Simulation summary

formula	space group	system	lab value	method	remark	result
Zr$_4$PbS$_8$	R$\bar{3}$m	neutral S vacancy defect	-	r2SCAN meta-GGA	-	change of the net moment by a vacancy 0.00 μB
AlCo$_4$Fe	C2/m	-	-	r²SCAN, from the Fermi surface	-	mean plasma frequency 5.72 eV
Ac$_3$P$_2$S	Immm	(010) surface	-	GGA-PBEsol	-	surface energy 0.66 J/m2
Nb$_2$Y$_2$C$_3$	C2/m	(001) surface	-	r2SCAN meta-GGA	-	surface energy 1.74 J/m2
NiAs-type IrSb	-	-	-	GGA-PBEsol	-	net moment 0.00 μB/atom
Y3Ga9Al2	Immm	-	-	r2SCAN meta-GGA	-	volume 18.8 Å³/atom
RuGe2	C2/m	(10-1) surface	-	RPBE	-	surface energy 0.82 J/m2
HfNCl	R-3m	-	-	r²SCAN+rVV10	-	volume 16.9 Å³/atom
In$_7$Cs$_2$Sb	P$\bar{4}$m2	-	-	r²SCAN+rVV10	-	calculated band gap 0.00 eV
ZnAg$_{16}$B$_{15}$Se$_{32}$	I$\bar{4}$	-	-	r²SCANh	-	energy of formation -0.17 eV/atom
GeSiS$_4$	I$\bar{4}$	-	-	r2SCAN meta-GGA	-	strongest Raman line above 50 cm⁻¹ 305 cm⁻¹; scattering efficiency of the strongest Raman line above 50 cm⁻¹ 1744.8 10⁻⁹ per cm and steradian; scattering efficiency of all the Raman lines above 50 cm⁻¹, longitudinal ones aside 2883.3 10⁻⁹ per cm and steradian; share of the strongest Raman line in the spectrum's area 61 %; highest vibration at Γ, without the longitudinal shift 527 cm⁻¹
NiWO4	P2/c	-	formation enthalpy -1128 kJ/mol (298 K)	r²SCAN+rVV10	-	energy of formation -2.04 eV/atom
Zn$_2$GeS$_4$	I$\bar{4}$	(001) surface	-	r2SCAN meta-GGA	on (001), next to S and Zn	barrier to splitting gaseous H2 in r2SCAN 0.289 eV; barrier to splitting adsorbed H2 in r2SCAN 0.36 eV; transition-state energy for splitting H2 in r2SCAN 0.29 eV
indium(III) antimonide-I	-	-	-	r2SCAN meta-GGA	-	net moment 0.00 μB/atom
Y$_2$PbTe$_4$	P2/m	-	-	r²SCAN+rVV10	-	volume 35.5 Å³/atom
Ga$_4$Co$_3$Mn	P4/mmm	(104) surface	-	r2SCAN meta-GGA	-	adsorption energy of H2O by r2SCAN -0.45 eV; adsorption energy of NH3 by r2SCAN -0.76 eV; adsorption energy of H2O less that of NH3 by r2SCAN 0.317 eV